Simulation summary

## monoclinic hafnium tantalum nitride (HfTaN) [Pm]
LDA results
remark: doubtful: it includes the strain energy of another functional's geometry
enthalpy of formation: -1.52 eV per atom